Relaxed structures from a DFT study of these cases:
- N on O's site with added H near the interface of amorphous HfO2 on amorphous InGa3Zn2O8
- N on O's site near the interface of amorphous HfO2 on amorphous InGa3Zn2O8

They can include metastable forms and reference structures, such as a clean host or a free molecule. Learned potentials proposed many of the starting structures, and made any amorphous part.

A periodic cell (Ga30HHf40In10NO159Zn20, charge +5, net moment 1 μB), relaxed in r2SCAN:
261
Lattice="11 0 0 0 11 0 0 0 25.96" pbc="T T T"
O 6.369 8.25 0.026
Ga 0.88 4.793 0.237
O 0.59 1.22 0.348
Ga 1.852 9.233 0.581
O 4.541 5.648 0.69
O 0.689 7.826 0.744
O 4.35 10.908 0.669
O 10.262 5.733 0.949
O 3.512 8.381 0.939
Zn 4.793 1.833 0.982
In 9.735 2.358 1.105
O 7.658 9.89 1.385
O 1.851 5.419 1.731
O 7.223 5.792 1.666
Zn 7.271 0.796 1.761
Zn 7.112 7.878 1.844
In 9.766 9.77 1.893
O 1.013 10.248 1.915
Ga 1.401 1.201 2.103
O 3.157 1.938 2.135
O 6.222 2.547 2.146
Zn 5.768 4.504 2.104
Ga 4.545 9.694 2.124
Ga 0.522 6.7 2.301
O 9.111 7.719 2.308
O 0.599 2.946 2.361
O 9.33 0.793 2.494
Ga 8.913 5.495 2.527
In 3.476 6.69 2.503
O 8.889 3.625 2.558
Zn 2.672 3.745 2.706
O 5.262 7.984 2.881
O 5.781 10.982 3.02
O 1.707 7.791 3.187
O 4.282 4.819 3.368
O 3.347 10.097 3.46
Zn 7.574 2.756 3.643
O 10.592 5.704 3.568
Zn 4.074 0.945 3.667
Ga 1.512 9.603 3.725
Ga 0.212 3.982 3.878
O 1.185 0.667 4.025
O 10.329 9.565 4.033
O 8.143 5.993 4.245
In 10.105 0.737 4.505
In 9.104 7.849 4.482
Ga 6.774 10.551 4.484
O 1.939 4.184 4.572
Ga 5.512 7.777 4.727
O 7.148 8.788 4.695
O 8.041 0.886 4.944
O 3.496 6.799 4.864
O 10.276 2.881 5.018
O 6.635 3.463 5.11
O 3.718 1.881 5.244
Ga 3.518 4.948 5.168
Ga 7.228 5.106 5.523
O 1.688 9.31 5.605
O 5.897 6.33 5.751
O 5.92 0.124 6.014
In 1.958 1.095 5.969
Zn 5.107 2.771 6.149
Ga 2.801 7.97 6.069
O 4.616 8.577 6.367
O 10.852 0.234 6.531
O 9.772 7.803 6.457
Zn 0.033 9.24 6.614
Ga 7.5 1 6.764
Ga 10.524 3.274 6.783
O 4.124 4.409 6.863
Ga 4.785 10.26 7.128
O 1.14 2.532 7.274
O 10.509 5.019 7.301
O 7.927 5.134 7.261
O 3.107 10.968 7.429
Zn 5.681 7.115 7.454
O 6.353 2.221 7.573
O 9.153 2.206 7.553
Ga 9.128 6.532 7.612
O 2.083 7.359 7.662
O 8.351 10.668 7.833
Zn 0.992 5.805 8.027
Ga 9.998 0.522 8.178
O 7.421 7.529 8.304
In 7.776 3.515 8.576
O 0.444 9.779 8.657
O 5.813 10.263 8.658
Ga 4.275 4.551 8.759
Zn 1.927 2.4 8.936
Ga 7.484 9.309 8.864
Ga 2.255 10.244 8.894
O 4.593 6.502 8.972
Zn 5.572 1.337 9.152
O 3.869 2.773 9.232
O 10.216 6.855 9.191
O 2.353 5.356 9.441
Ga 2.853 7.292 9.395
O 3.506 9.052 9.545
O 6.125 4.478 9.691
O 2.156 0.671 10.031
O 10.011 0.931 10.014
O 7.262 1.959 10.022
Ga 10.77 8.62 9.965
O 8.995 9.24 10.16
In 6.357 6.513 10.278
O 8.873 4.144 10.442
O 0.987 2.962 10.579
Ga 9.595 5.854 10.641
O 1.367 7.771 10.608
O 6.426 8.684 10.568
Ga 4.868 9.758 10.687
O 5.018 0.578 10.847
Ga 8.394 0.837 10.891
Ga 1.739 4.556 11.027
Zn 0.609 0.506 11.11
In 3.538 1.918 11.234
Zn 7.077 3.483 11.287
O 8.2 6.776 11.332
O 3.45 4.038 11.644
O 0.084 5.275 11.606
Ga 7.989 8.696 11.684
In 10.239 3.085 11.882
O 0.251 9.697 11.888
O 5.304 6.385 12.088
O 7.75 10.604 12.105
O 8.47 2.002 12.423
O 4.348 9.196 12.379
Ga 1.219 8.13 12.482
Ga 3.929 5.418 12.694
O 0.167 1.418 12.835
O 2.302 6.464 12.947
O 2.982 1.026 13.01
N 6.38 3.456 13.143
O 10.637 7.401 13.234
Zn 5.645 7.964 13.166
O 1.375 3.809 13.366
O 7.531 8.412 13.461
Zn 10.651 10.56 13.485
Zn 3.433 10.222 13.643
O 5.995 2.3 13.707
O 9.682 4.151 13.728
Hf 0.235 5.509 13.732
Hf 7.578 0.698 13.804
Hf 1.688 2.032 14.12
O 6.748 4.312 14.111
O 1.963 8.708 14.211
Zn 8.968 7.714 14.426
O 4.108 5.318 14.548
O 9.178 10.934 14.701
Hf 3.019 7.085 14.942
O 4.889 8 15.002
O 0.793 0.146 15.061
O 6.16 10.87 15.089
O 9.668 6.127 15.299
O 3.483 2.516 15.417
Hf 8.577 4.402 15.393
O 1.381 5.83 15.419
O 8.35 2.235 15.512
O 3.354 10.525 15.572
Hf 5.111 3.933 15.654
O 0.738 2.52 15.948
Hf 10.202 1.111 16.152
H 7.581 2.164 16.162
Hf 6.05 9.074 16.218
Hf 4.668 0.809 16.298
O 7.826 8.264 16.277
Hf 1.435 9.619 16.318
O 6.853 5.115 16.415
O 5.998 2.388 16.73
O 2.643 7.884 16.729
O 10.863 8.072 16.716
Hf 0.053 6.038 16.93
O 9.821 4.332 16.993
Hf 2.288 3.096 17.211
O 4.16 4.237 17.345
O 10.616 10.507 17.312
O 5.467 10.514 17.683
O 5.376 7.794 17.774
Hf 9.214 8.771 17.773
O 3.701 1.709 17.921
O 9.665 1.816 17.956
O 1.476 4.764 17.953
Hf 6.642 6.259 18.036
O 2.354 10.15 17.979
O 8.123 10.414 18.235
O 1.331 2.08 18.637
Hf 3.408 8.228 18.619
O 8.33 7.06 18.676
Hf 5.262 3.005 18.85
Hf 10.402 3.546 18.905
O 10.685 5.944 18.939
Hf 9.876 0.289 19.347
O 5.962 4.951 19.275
O 1.538 7.786 19.261
Hf 2.726 0.589 19.446
Hf 6.553 0.084 19.57
O 6.969 2.215 19.635
O 3.632 6.409 19.553
O 10.036 9.043 19.582
O 8.785 4.394 19.787
Hf 1.619 5.795 19.943
O 4.755 1.056 20.038
O 3.499 9.596 20.131
O 0.774 10.943 20.215
O 9.951 2.086 20.439
O 4.157 3.492 20.414
O 0.672 4.01 20.468
Hf 9.399 6.273 20.491
O 8.325 0.114 20.663
Hf 0.789 8.948 20.772
O 6.235 9.7 20.992
O 2.443 1.655 21.216
Hf 4.597 5.342 21.215
Hf 7.781 3.286 21.327
O 0.24 6.847 21.331
O 8.194 7.593 21.399
Hf 0.589 2.229 21.605
O 2.566 5.657 21.736
O 6.563 4.861 21.819
O 5.292 7.165 21.954
Hf 4.412 9.067 21.955
Hf 8.194 9.566 22.002
Hf 4.271 2.05 22.103
O 10.313 9.495 22.118
O 8.991 5.204 22.208
O 2.298 8.477 22.15
O 6.307 2.164 22.416
O 4.297 10.985 22.558
O 4.218 4.012 22.897
Hf 7.189 6.56 22.912
O 8.753 2.684 22.997
O 0.5 3.42 23.175
Hf 1.64 6.775 23.167
O 0.485 0.879 23.255
O 7.225 8.594 23.547
O 8.72 10.68 23.668
Hf 9.659 4.316 23.95
O 0.326 8.176 24.035
Hf 10.745 10.146 23.979
O 3.21 1.699 24.063
O 4.314 8.893 24.054
Hf 7.159 2.087 24.406
O 5.839 5.905 24.428
O 3.14 6.342 24.398
O 0.325 5.733 24.506
O 8.621 6.312 24.51
Hf 3.943 10.834 24.609
O 6.092 0.233 24.66
Hf 1.291 2.159 24.701
Hf 4.163 4.423 24.855
O 1.927 10.214 24.985
O 8.048 3.805 25.112
Hf 7.495 9.897 25.25
O 5.445 2.921 25.355
Hf 4.676 7.401 25.399
O 2.347 3.79 25.508
Hf 10.188 7.275 25.455
O 10.696 3.43 25.554
O 9.625 9.308 25.644
Zn 7.24 5.411 25.776
O 8.199 1.172 25.924

A periodic cell (Ga30HHf40In10NO159Zn20, charge +4), relaxed in r2SCAN:
261
Lattice="11 0 0 0 11 0 0 0 25.96" pbc="T T T"
O 6.347 8.24 0.008
Ga 0.861 4.819 0.21
O 0.571 1.238 0.358
Ga 1.826 9.245 0.58
O 4.517 5.656 0.677
O 0.656 7.845 0.748
O 4.339 10.914 0.676
O 10.236 5.759 0.948
O 3.489 8.388 0.929
Zn 4.761 1.847 0.959
In 9.714 2.365 1.106
O 7.622 9.895 1.373
O 1.821 5.427 1.721
O 7.197 5.798 1.655
Zn 7.244 0.799 1.762
Zn 7.076 7.885 1.832
In 9.726 9.772 1.897
O 0.982 10.255 1.925
Zn 5.721 4.515 2.045
Ga 1.373 1.206 2.107
O 3.128 1.944 2.13
O 6.187 2.556 2.139
Ga 4.522 9.701 2.128
Ga 0.497 6.706 2.297
O 9.063 7.728 2.333
O 0.574 2.948 2.388
O 9.297 0.798 2.506
Ga 8.884 5.515 2.523
In 3.46 6.691 2.473
O 8.87 3.641 2.557
Zn 2.624 3.752 2.694
O 5.241 7.991 2.876
O 5.763 10.99 3.042
O 1.689 7.793 3.188
O 4.253 4.803 3.346
O 3.32 10.112 3.463
Zn 7.516 2.819 3.622
O 10.564 5.715 3.57
Zn 4.062 0.964 3.657
Ga 1.486 9.609 3.726
Ga 0.17 3.992 3.892
O 1.149 0.676 4.037
O 10.288 9.568 4.051
O 8.111 5.982 4.258
In 10.064 0.735 4.52
In 9.052 7.85 4.501
Ga 6.731 10.555 4.523
O 1.903 4.21 4.583
Ga 5.48 7.759 4.729
O 7.102 8.789 4.717
O 3.517 6.796 4.826
O 8.016 0.856 5
O 10.232 2.883 5.029
O 6.632 3.465 5.143
Ga 3.517 4.934 5.145
O 3.707 1.942 5.213
Ga 7.223 5.11 5.571
O 1.635 9.288 5.599
O 5.892 6.338 5.787
In 1.93 1.194 5.94
Ga 2.771 7.959 6.013
O 5.872 0.129 6.056
Zn 5.098 2.776 6.176
O 4.569 8.583 6.359
O 9.707 7.809 6.483
O 10.824 0.262 6.568
Zn 10.972 9.251 6.597
Ga 7.469 0.993 6.81
Ga 10.435 3.262 6.803
O 4.088 4.416 6.862
Ga 4.714 10.257 7.142
O 1.121 2.63 7.248
O 10.482 5.023 7.295
O 7.923 5.123 7.308
O 3.038 0.013 7.382
Zn 5.633 7.138 7.479
O 6.328 2.22 7.61
O 9.105 2.197 7.609
O 2.049 7.269 7.564
Ga 9.129 6.521 7.661
Zn 1.121 5.612 7.81
O 8.301 10.648 7.887
Ga 9.95 0.494 8.227
O 7.351 7.524 8.375
In 7.719 3.515 8.668
O 0.342 9.758 8.663
O 5.753 10.232 8.685
Ga 4.262 4.538 8.776
Ga 2.148 10.252 8.815
Zn 1.904 2.372 8.902
Ga 7.464 9.291 8.947
O 4.541 6.532 8.999
Zn 5.532 1.367 9.196
O 3.846 2.726 9.196
O 2.342 5.289 9.339
O 10.096 6.888 9.267
Ga 2.777 7.274 9.311
O 3.439 9.051 9.337
O 6.048 4.492 9.677
O 2.099 0.648 9.989
Ga 10.709 8.609 10.024
O 9.956 0.918 10.062
O 7.212 1.922 10.096
In 6.303 6.517 10.304
O 8.922 9.249 10.275
O 8.819 4.152 10.477
Ga 4.797 9.753 10.485
O 0.974 2.931 10.561
O 1.37 7.749 10.552
Ga 9.52 5.864 10.709
O 6.361 8.717 10.659
O 4.943 0.53 10.861
Ga 1.706 4.558 10.944
Ga 8.345 0.779 10.982
Zn 0.578 0.502 11.119
In 3.47 1.898 11.21
O 8.103 6.769 11.42
Zn 7.104 3.391 11.482
O 3.425 4.041 11.525
O 0.094 5.289 11.553
Ga 7.876 8.73 11.841
In 10.246 3.068 11.868
O 0.314 9.681 11.873
O 5.199 6.463 12.126
O 3.926 9.089 12.098
H 4.352 8.228 12.284
O 7.838 10.604 12.32
O 8.452 2.056 12.407
Ga 1.342 8.134 12.436
Ga 3.927 5.295 12.706
O 0.188 1.401 12.868
O 2.34 6.471 12.936
O 2.995 0.95 12.991
N 6.088 3.696 13.178
O 10.746 7.415 13.196
O 1.444 3.809 13.313
Zn 10.766 10.527 13.519
O 9.711 4.224 13.599
O 7.625 8.228 13.632
Hf 0.291 5.504 13.692
Zn 6.346 6.783 13.666
Zn 3.462 10.177 13.658
Hf 7.795 0.866 14.034
O 6.209 2.514 14.004
O 6.823 4.711 14.023
Hf 1.759 2.049 14.116
O 2.015 8.731 14.222
O 4.032 5.25 14.547
Zn 9.255 7.777 14.458
O 9.348 10.8 14.791
Hf 3.045 7.053 14.941
O 5.005 7.739 14.874
O 0.999 0.143 15.123
O 6.411 10.976 15.2
O 8.771 2.249 15.301
Hf 8.653 4.281 15.342
O 9.735 6.061 15.256
O 3.519 2.406 15.383
Hf 5.288 3.912 15.449
O 1.406 5.8 15.4
O 3.962 10.226 15.512
O 0.82 2.579 15.905
Hf 5.869 9.131 16.072
Hf 10.317 1.158 16.159
Hf 4.789 0.885 16.355
O 6.942 5.071 16.396
Hf 1.33 9.543 16.364
O 7.611 8.181 16.468
O 10.744 8.072 16.602
O 2.562 7.847 16.717
O 6.029 2.454 16.755
Hf 0.069 6.025 16.904
O 9.878 4.331 16.988
Hf 2.389 3.151 17.169
O 4.207 4.281 17.173
O 10.642 10.474 17.338
O 5.245 7.852 17.682
O 5.512 10.565 17.739
Hf 6.691 6.444 17.836
Hf 9.134 8.815 17.765
O 3.778 1.783 17.948
O 2.422 10.202 17.869
O 9.729 1.815 17.955
O 1.509 4.791 17.953
O 8.146 10.475 18.264
O 1.385 2.126 18.589
Hf 3.389 8.249 18.589
Hf 5.379 3.266 18.68
O 8.334 7.094 18.717
Hf 10.445 3.55 18.884
O 10.678 5.95 18.916
O 5.984 5.158 19.144
O 1.487 7.82 19.201
Hf 9.857 0.293 19.352
Hf 2.742 0.638 19.411
O 3.595 6.443 19.545
Hf 6.51 0.148 19.569
O 6.928 2.279 19.628
O 10.009 9.055 19.575
O 8.814 4.381 19.787
Hf 1.599 5.823 19.916
O 4.706 0.968 20.138
O 3.423 9.585 20.125
O 0.791 10.953 20.165
O 4.264 3.513 20.32
O 9.964 2.095 20.439
O 0.686 4.027 20.466
Hf 9.38 6.275 20.459
O 8.296 0.16 20.683
Hf 0.788 8.975 20.736
O 6.22 9.705 20.98
O 2.433 1.709 21.188
Hf 4.583 5.364 21.165
Hf 7.788 3.29 21.307
O 0.227 6.859 21.31
O 8.198 7.604 21.407
Hf 0.587 2.262 21.607
O 2.557 5.665 21.714
O 6.556 4.875 21.753
O 5.276 7.176 21.945
Hf 4.397 9.085 21.927
Hf 4.294 2.036 22.02
Hf 8.173 9.581 21.975
O 2.272 8.484 22.147
O 10.309 9.535 22.093
O 8.97 5.215 22.206
O 6.314 2.167 22.421
O 4.269 10.99 22.569
O 4.205 4.007 22.841
Hf 7.169 6.569 22.878
O 8.753 2.69 22.999
Hf 1.617 6.787 23.131
O 0.491 3.441 23.186
O 0.478 0.896 23.254
O 7.202 8.607 23.531
O 8.699 10.685 23.662
Hf 9.639 4.327 23.941
O 0.299 8.19 24.02
O 4.292 8.901 24.04
Hf 10.72 10.162 23.957
O 3.194 1.711 24.079
Hf 7.148 2.098 24.398
O 5.811 5.901 24.405
O 3.115 6.342 24.374
O 0.303 5.752 24.499
O 8.594 6.333 24.503
Hf 3.922 10.846 24.604
O 6.075 0.244 24.665
Hf 1.281 2.169 24.703
Hf 4.142 4.418 24.791
O 1.907 10.228 24.99
O 8.023 3.824 25.101
Hf 7.469 9.893 25.23
O 5.428 2.938 25.348
Hf 10.165 7.292 25.437
Hf 4.648 7.403 25.37
O 2.33 3.812 25.494
O 10.675 3.449 25.561
O 9.6 9.319 25.642
Zn 7.217 5.436 25.757
O 8.184 1.193 25.931

A periodic cell (Ga30HHf40In10NO159Zn20, charge +5, net moment 1 μB), relaxed in r2SCAN:
261
Lattice="11 0 0 0 11 0 0 0 25.96" pbc="T T T"
O 6.366 8.258 0.021
Ga 0.882 4.804 0.229
O 0.591 1.232 0.348
Ga 1.852 9.246 0.572
O 4.541 5.658 0.689
O 0.683 7.844 0.749
O 4.351 10.918 0.668
O 10.264 5.747 0.948
O 3.511 8.389 0.934
Zn 4.792 1.844 0.971
In 9.735 2.366 1.097
O 7.657 9.896 1.381
O 1.851 5.43 1.728
O 7.226 5.801 1.661
Zn 7.269 0.802 1.754
Zn 7.113 7.885 1.833
In 9.768 9.776 1.886
O 1.017 10.259 1.914
Ga 1.403 1.212 2.098
O 3.16 1.948 2.136
O 6.218 2.558 2.141
Zn 5.761 4.516 2.083
Ga 4.547 9.702 2.118
Ga 0.522 6.711 2.298
O 9.111 7.731 2.311
O 0.605 2.956 2.363
O 9.334 0.798 2.489
Ga 8.917 5.503 2.52
In 3.478 6.7 2.487
O 8.895 3.633 2.554
Zn 2.671 3.757 2.699
O 5.265 7.992 2.873
O 5.785 10.992 3.024
O 1.709 7.797 3.193
O 4.283 4.83 3.366
O 3.353 10.101 3.46
Zn 7.566 2.772 3.627
O 10.594 5.713 3.567
Zn 4.074 0.954 3.658
Ga 1.517 9.612 3.718
Ga 0.217 3.994 3.875
O 1.189 0.676 4.025
O 10.332 9.574 4.039
O 8.146 5.999 4.242
In 10.107 0.747 4.494
In 9.1 7.858 4.477
Ga 6.779 10.561 4.485
O 1.944 4.193 4.577
Ga 5.511 7.781 4.717
O 7.144 8.796 4.702
O 8.045 0.896 4.942
O 3.508 6.816 4.86
O 10.282 2.888 5.013
O 6.641 3.469 5.109
Ga 3.523 4.963 5.162
O 3.727 1.864 5.255
Ga 7.234 5.113 5.52
O 1.695 9.332 5.607
O 5.9 6.336 5.746
O 5.937 0.131 6.028
In 1.956 1.097 5.968
Zn 5.107 2.788 6.136
Ga 2.804 7.986 6.059
O 4.618 8.591 6.37
O 10.849 0.247 6.534
O 9.768 7.813 6.456
Zn 0.024 9.255 6.592
Ga 7.511 1.029 6.761
Ga 10.527 3.275 6.777
O 4.123 4.419 6.864
Ga 4.784 10.278 7.116
O 1.144 2.539 7.277
O 10.519 5.023 7.292
O 7.934 5.143 7.26
Zn 5.686 7.128 7.442
O 3.112 10.979 7.446
O 9.148 2.215 7.545
O 6.352 2.244 7.567
Ga 9.149 6.527 7.604
O 2.091 7.356 7.65
O 8.347 10.677 7.826
Zn 1.016 5.789 8.003
Ga 9.992 0.535 8.181
O 7.418 7.533 8.31
In 7.782 3.528 8.585
O 0.45 9.774 8.644
O 5.805 10.251 8.671
Ga 4.289 4.557 8.76
Zn 1.924 2.397 8.942
Ga 7.529 9.308 8.858
Ga 2.246 10.246 8.896
O 4.605 6.519 8.967
Zn 5.552 1.425 9.16
O 3.873 2.773 9.239
O 10.221 6.861 9.187
O 2.369 5.351 9.432
Ga 2.857 7.282 9.376
O 3.499 9.052 9.566
O 6.123 4.485 9.701
Ga 10.776 8.618 9.949
O 2.151 0.667 10.04
O 10.01 0.936 10.011
O 7.274 1.94 10.002
O 9.008 9.247 10.152
In 6.378 6.528 10.263
O 8.885 4.154 10.421
Ga 4.963 9.821 10.492
O 0.995 2.966 10.585
Ga 9.594 5.861 10.643
O 1.383 7.784 10.604
O 6.464 8.716 10.593
O 5.03 0.598 10.859
Ga 8.398 0.832 10.919
Ga 1.738 4.567 11.025
Zn 0.594 0.504 11.121
In 3.518 1.913 11.248
Zn 7.124 3.441 11.315
O 8.197 6.794 11.321
O 3.446 4.03 11.646
O 0.105 5.318 11.589
Ga 8.031 8.738 11.717
In 10.245 3.093 11.89
O 0.226 9.694 11.88
O 5.177 6.494 12.021
H 3.842 8.403 12.086
O 7.885 10.62 12.205
O 4.339 9.205 12.304
O 8.435 2.059 12.384
Ga 1.158 8.124 12.479
Ga 3.918 5.395 12.707
O 0.138 1.405 12.844
O 2.322 6.484 12.931
O 2.958 0.99 13.004
N 6.326 3.496 13.141
O 10.617 7.415 13.256
Zn 5.81 7.766 13.287
O 1.346 3.802 13.355
O 7.586 8.356 13.477
Zn 10.611 10.541 13.496
O 9.636 4.238 13.626
O 5.969 2.349 13.748
Hf 0.207 5.514 13.728
Zn 3.351 10.22 13.69
Hf 7.682 0.814 13.946
Hf 1.678 2.03 14.132
O 6.741 4.364 14.081
O 2 8.72 14.147
O 4.128 5.343 14.545
Zn 8.995 7.713 14.535
O 9.179 10.782 14.778
Hf 3.004 7.075 14.948
O 4.88 8.038 14.963
O 0.796 0.148 15.059
O 6.18 10.894 15.087
O 8.608 2.226 15.256
O 9.678 6.062 15.299
O 3.468 2.513 15.399
Hf 8.582 4.269 15.377
O 1.38 5.834 15.408
O 3.361 10.514 15.602
Hf 5.141 3.923 15.661
O 0.744 2.529 15.94
Hf 10.179 1.136 16.134
Hf 6.047 9.102 16.221
Hf 4.681 0.831 16.295
O 7.801 8.236 16.292
O 6.873 5.082 16.405
Hf 1.403 9.635 16.35
O 2.628 7.905 16.715
O 10.839 8.062 16.677
O 5.936 2.411 16.764
Hf 0.034 6.018 16.92
O 9.823 4.305 17
Hf 2.291 3.101 17.205
O 4.135 4.26 17.323
O 10.611 10.493 17.331
O 5.362 7.789 17.74
O 5.463 10.519 17.682
Hf 9.214 8.778 17.772
O 3.683 1.708 17.918
O 9.663 1.808 17.953
O 1.462 4.763 17.951
Hf 6.653 6.263 17.997
O 2.335 10.155 17.994
O 8.109 10.402 18.235
O 1.321 2.091 18.641
Hf 3.408 8.233 18.613
O 8.325 7.061 18.677
Hf 5.267 3.02 18.825
Hf 10.403 3.538 18.899
O 10.681 5.961 18.93
O 5.959 4.966 19.247
Hf 9.881 0.288 19.338
O 1.536 7.794 19.253
Hf 2.721 0.602 19.447
O 3.628 6.416 19.542
Hf 6.554 0.096 19.567
O 6.963 2.227 19.641
O 10.03 9.032 19.584
O 8.79 4.397 19.789
Hf 1.613 5.8 19.932
O 4.75 1.064 20.036
O 3.511 9.597 20.122
O 0.772 10.944 20.217
O 9.95 2.085 20.436
O 4.153 3.503 20.399
O 0.666 4.02 20.47
Hf 9.393 6.279 20.48
O 8.325 0.118 20.656
Hf 0.784 8.95 20.767
O 6.235 9.711 20.99
O 2.438 1.663 21.217
Hf 4.596 5.351 21.194
Hf 7.781 3.293 21.318
O 0.238 6.852 21.327
O 8.19 7.601 21.396
Hf 0.585 2.24 21.601
O 2.567 5.667 21.725
O 6.561 4.869 21.802
O 5.29 7.172 21.949
Hf 4.414 9.075 21.947
Hf 8.19 9.572 21.994
Hf 4.273 2.061 22.085
O 2.297 8.485 22.143
O 10.31 9.5 22.116
O 8.984 5.218 22.209
O 6.307 2.171 22.418
O 4.295 10.995 22.553
O 4.218 4.021 22.886
Hf 7.187 6.566 22.901
O 8.756 2.692 22.992
O 0.5 3.43 23.175
Hf 1.642 6.783 23.155
O 0.481 0.89 23.255
O 7.221 8.602 23.542
O 8.716 10.689 23.663
Hf 9.659 4.324 23.942
O 0.334 8.187 24.034
O 4.311 8.904 24.05
Hf 10.74 10.157 23.971
O 3.212 1.712 24.06
Hf 7.161 2.096 24.399
O 5.837 5.91 24.424
O 3.139 6.348 24.392
O 0.326 5.744 24.503
O 8.62 6.326 24.509
Hf 3.945 10.846 24.6
O 6.092 0.242 24.66
Hf 1.292 2.168 24.696
Hf 4.163 4.429 24.839
O 1.928 10.23 24.982
O 8.049 3.815 25.107
Hf 7.493 9.902 25.241
O 5.446 2.932 25.352
Hf 10.191 7.285 25.446
Hf 4.675 7.409 25.386
O 2.349 3.8 25.506
O 10.697 3.442 25.552
O 9.623 9.316 25.638
Zn 7.243 5.423 25.768
O 8.199 1.183 25.923
